Computed values

Q: What does r2SCAN give for copper replacing cobalt (16-fold site) in Co₅Hf (F4̄3m) (1/20 substitution)?
A: The density of states within about 0.4 eV of the Fermi level is 0.986 states/eV per atom, the spin polarisation near the Fermi level is -61.95 %, the net spin moment of the cell is 28.05 μB and the largest spin moment on one atom is 1.861 μB.

Q: What does r2SCAN give for Ag₂AlTi₃ (P4/mmm)?
A: The net magnetic moment is 0.47 μB/atom.

Q: What does LDA give for AuNb₂ (P4/nmm)?
A: The density of states within about 0.2 eV of the Fermi level is 0.853 states/eV per atom.

Task: estimate the PET-MAD-S 1.6 (machine-learned potential) result for Al₂Ir₃RhW₂ (I4mm).
Answer: volume 14.2 Å³/atom

Task: estimate the PBEsol result for O₃SrW (Imma).
Answer: density of states within about 0.4 eV of the Fermi level 0.331 states/eV per atom

Task: estimate the AM05 result for Ag substituting for Cd in CsKCd2Sb2 (P-3m1) (1 in 8) (remark: doubtful).
Answer: net spin moment of the cell 0.334 μB and largest spin moment on one atom 0.031 μB

Q: What does rVV10 give for SrS2O6 (R3) (remark: doubtful)?
A: The hole mass (harmonic mean over directions) is 1.877 m_e.

Q: What does r2SCAN+D3(BJ)-ATM give for S substituting for O (site 3 of 4) in Ba2WO5 (Pnma) (1 in 20)?
A: The substitution energy is 3.13 eV.

Q: What does PBEsol give for the (100) surface of TaCo2Ni (I-4m2) (9.0 Å film)?
A: The net magnetic moment is 0.37 μB/atom.

Q: What does r2SCAN give for titanium replacing vanadium in GaHfV (Imma) (1/12 substitution)?
A: The density of states within about 0.4 eV of the Fermi level is 0.886 states/eV per atom.

Task: estimate the HISS result for an AgAuS₂(010) slab (C2/m) (film 3.6 angstroms in thickness).
Answer: density of states within about 0.2 eV of the Fermi level 0.520 states/eV per atom

Q: What does r2SCAN give for the (110) surface of Nb3Cr (Fm-3m) (9.0 Å film)?
A: The work function is 4.47 eV.